When the Cu2Al3(11-20) surface (P-3m1) (8.2 Å film) is calculated with DFT (LDA), the work function φ is 4.6 eV.
When a substitutional Si impurity at the Sn site in Cu2SnTe3 (Cm) (1 in 5) is calculated with DFT-r2SCAN, the density of states within about 0.4 eV of the Fermi energy is 0.160 states/eV per atom.
When a substitutional Ir impurity at the Ti site in ilmenite-type ZnTiO3 (R-3) (25% Ir) is calculated with N12, the M_tot per cell is 0.999 Bohr magnetons and the highest spin magnetic moment among all atomic sites is 0.576 Bohr magnetons.
We ran HSE06+D3(BJ) on a sheet of TiGeTe4 (Cmc21) (2 layers) and found that its calculated VBM–CBM gap is 1.0 eV.